Simulation summary

r²SCAN+rVV10 run on dimer-reconstructed Si(100)-(2×1) surface with each dimer atom capped by one Cl, etch step (*Ge)2(*SiCl)SiCl + HCl(g) → (*Ge)2SiCl2 + *SiHCl (HCl breaking the Si-Si dimer bond; Ge in place of two of the site's Si neighbours), cell area 1.18 nm² finished: zero-point energy contribution to the adsorption energy prior to reaction = 0.02 eV, ΔZPE of reaction (separated reactants → product) = 0.07 eV
r²SCAN+rVV10 run on 4H-SiC(000-1), with one H on each top C atom, etch step (*Si)3CH + HCl(g) → (*Si)2CH2 + *SiCl (HCl breaking the C-Si back bond), 0.98 nm² cell (remark: on the hexagonally stacked one of this polytype's two terraces) finished: zero-point contribution to the adsorption energy of the reactant = 0.01 eV
r²SCAN+rVV10 run on clean, OH-free siloxane surface of α-quartz SiO2(0001), reaction H2O → OH* + H* (dissociative adsorption), simulation cell of area 1.44 nm² finished: zero-point vibrational energy (ZPVE) correction to the adsorption energy prior to reaction = 0.04 eV
r²SCAN+rVV10 run on 2×1-reconstructed Si(001) with rebonded SB steps, otherwise H-terminated, reaction SiH2Cl2(g) → SiHCl2* + H* (dissociative adsorption) at two neighbouring rebonded atoms at a step's foot (bare Ge and bare Ge), surface supercell of 4.73 nm² finished: ZPE contribution to the adsorption energy of the precursor state before reaction = 0.00 eV, ΔZPE of reaction (separated reactants → product) = 0.01 eV
r²SCAN+rVV10 run on hydroxylated m-HfO2(-111) with terminal and bridging OH coverages of 2.3 and 2.3 nm⁻², respectively, etch step HCl(g) → Cl (on 1 Hf) + H (on 1 O) (HCl splitting its H-Cl bond, starting over Hf and O), cell area 1.31 nm² finished: zero-point energy contribution to the adsorption energy prior to reaction = 0.06 eV, ΔZPE of reaction (separated reactants → product) = 0.17 eV
r²SCAN+rVV10 run on bare amorphous Al2O3, ligand transfer O* + SiF4 → O-SiF3* + F*, which hands F to a top Al atom (originally bonded to 3 O), 1.11 nm² cell (remark: one patch of a glass that a learned potential made) finished: zero-point energy contribution to the adsorption energy prior to reaction = 0.04 eV, ΔZPE of reaction (separated reactants → product) = 0.03 eV